{"compound": "MnFe5Al6", "space_group": "Cmmm", "method": "r²SCAN", "formation energy [eV per atom]": -0.27}